Computed values

Calculations on the recoil ejection of HCl from the surface of m-HfO2(-111) + 10.7 HCl nm⁻² (added to the bare surface) (non-covalently held HCl, kicked as one body along the outward surface normal, Cl depth 2.95 Å from the topmost atom, 1.31 nm² cell, 0 K) with r²SCAN molecular dynamics (remark: not checked against measurements; may be off, as the trajectory didn't conserve energy well) yield a minimum recoil energy for ejection of 0.408 eV and a threshold recoil energy / frozen-atom removal energy of 1.02.
Calculations on the recoil ejection of TiO3 from the surface of TiN(100) with 2 O substituted for each N at 2.8 per nm², from the bare surface (outward kick normal to the surface on all of TiO3 including shared ligands, 3 Ti-N and 8 O-Ti bonds to the surface, Ti 1.64 Å below the highest atom, A = 0.71 nm², T = 0 K) with r²SCAN molecular dynamics (remark: not checked against measurements; the threshold for a recoil of one of its atoms alone could be quite different) yield a minimum recoil energy for ejection of 19.0 eV and a threshold recoil energy / frozen-atom removal energy of 1.18.
Calculations on the recoil ejection of H from the surface of reconstructed amorphous Al2O3 with OH (T = 0 K, cell area A = 1.11 nm², outward recoil ⊥ surface, outermost H bound to 1 surface O) with r²SCAN molecular dynamics (remark: not checked against measurements; a weaker kick sends it skimming sideways, and might free it in the end; a learned potential made the glass) yield a minimum recoil energy for ejection of 6.72 eV and a threshold recoil energy / frozen-atom removal energy of 1.22.
With r²SCAN molecular dynamics, we obtain for the recoil ejection of SiBr from the surface of silicon (100) (clean p(2×2) asymmetric-dimer starting surface, HBr uptake 0.8 nm⁻²) (whole SiBr group kicked along the outward surface normal, 3 Si–Si bonds to the surface, group's Si atom 2.09 Å below the topmost atom, 1.18 nm² cell, 0 K) (remark: this method missed its lab check on differences between elements' cohesive energies; a weaker kick already tears the group apart; the threshold for a recoil of one of its atoms alone could be quite different) a minimum recoil energy for ejection of 17.4 eV and a threshold recoil energy / frozen-atom removal energy of 2.74.
Calculations on the recoil ejection of AlF from the surface of initially bare Al(111), then modified (added F: 10.9 per nm²) (kick along the outward normal to the group AlF as a whole with ligands that it shared with its neighbours, which has 6 Al-Al and 1 F-Al bonds to the surface and whose Al lies 4.28 Å below the highest atom, 0.83 nm² cell at 0 K) with r²SCAN molecular dynamics (remark: this method missed its lab check on differences between elements' cohesive energies; it probably has to squeeze past another atom; the threshold for a recoil of one of its atoms alone could be quite different) yield a minimum recoil energy for ejection of 4.26 eV and a threshold recoil energy / frozen-atom removal energy of 0.93.